Task: estimate the r2SCAN meta-GGA result for GdGa2 (P6/mmm).
Answer: net magnetic moment μ 0.00 Bohr magnetons per atom

Task: estimate the DFT (PBEsol) result for Mg6CdBi (P-6m2).
Answer: net magnetic moment μ 0.00 Bohr magnetons per atom

Q: What does r2SCAN meta-GGA give for Sc2Ti2N3 (R-3m)?
A: The net magnetic moment μ is 0.00 Bohr magnetons per atom.

Q: What does r2SCAN meta-GGA give for ZrNbO4 (C2/m)?
A: The net magnetic moment μ is 0.00 Bohr magnetons per atom.